Computed values

HSE06 predicts that C_O + H near the a-Al2O3/bixbyite-In2O3(001) interface (depth into In2O3 (bixbyite) from interface 1: 6.2 Å) (remark: one site in one model; a nearby site is lower; a lower state of another sort isn't counted; includes a wider rearrangement of the stack; an unsure charge correction; not checked against measurements) has a binding energy of H relative to a free H atom (positive if bound), charge state +4 before and after binding of 1.78 eV.
HISS predicts that O vacancy with added H near the amorphous ZrO2/amorphous Al2O3 interface (within non-crystalline ZrO2, 5.4 Å from interface no. 1) (remark: one site in one model; not checked against measurements) has a binding energy of H relative to a free H atom (positive if bound), charge state +1 before and after binding of 3.43 eV.
HSE06 gives an O vacancy with added H near the interface of SiO2 on Si0.75Ge0.25(001) strained to Si (within non-crystalline SiO2, 0.4 Å from interface no. 1) (remark: one site in one model; not checked against measurements) a binding energy of H relative to a free H atom (positive if bound), charge state +1 before and after binding of 4.53 eV and a H BE w.r.t. isolated atom (Fermi level at Si0.75Ge0.25 VB maximum, positive = bound) of 1.77 eV.
HSE06 gives an interfacial In dangling bond backed by two As and one O, with H added, in Al2O3 on In-terminated InAs(001) (depth 0.5 Å in InAs from interface 2, between its lower cation-terminated (001) face and Al2O3) (remark: one site in one model; a lower structure may be missing; not checked against measurements) a binding energy of H relative to a free H atom (positive if bound), charge state 0 before and after binding of 2.46 eV.
HSE06 gives N_O with added H near the a-Al2O3/a-InGaZn4O7 interface (within non-crystalline InGaZn4O7, 2.2 Å from interface no. 1) (remark: one site in one model; includes a wider rearrangement of the stack; the passivant doesn't stay bonded at the defect; an unsure charge correction; not checked against measurements) a binding energy of H relative to a free H atom (positive if bound), charge state +4 before and after binding of 3.07 eV.
HISS gives N on O's site with added H near the interface of amorphous HfO2 on amorphous In2O3 (0.6 Å into the amorphous In2O3 from interface 1) (remark: one site in one model; includes a wider rearrangement of the stack; the passivant doesn't stay bonded at the defect; an unsure charge correction; its depth differs with its charge; not checked against measurements) a binding energy of H relative to a free H atom (positive if bound), charge state +4 before and after binding of 3.21 eV.
r²SCAN predicts that S on Si's site with added H near the interface of pseudomorphic Si0.75Ge0.25 on Si(001) (d_int = 3.4 Å (in Si, from interface #1)) (remark: one site in one model; not checked against measurements) has a binding energy of H relative to a free H atom (positive if bound), charge state +1 before and after binding of 2.51 eV, a binding energy of H relative to a free H atom (positive if bound), charge state 0 before and after binding of 2.40 eV, a H BE w.r.t. isolated atom (Fermi level at Si0.75Ge0.25 VB maximum, positive = bound) of 2.51 eV, a H removal energy referenced to the free atom at EF = (Ec + Ev)/2 of Si0.75Ge0.25 (positive if bound) of 2.51 eV and a H binding energy Eb (free-atom reference, positive if bound, EF at the Si0.75Ge0.25 CBM) of 2.40 eV.
HISS predicts that O vacancy with added H near the amorphous HfO2/amorphous SiO2 interface (within non-crystalline HfO2, 2.7 Å from interface no. 1) (remark: one site in one model; includes a wider rearrangement of the stack; not checked against measurements) has a hydrogen binding energy (positive when bound, relative to the free atom) for EF at the bottom of the conduction band of amorphous HfO2 of 4.22 eV.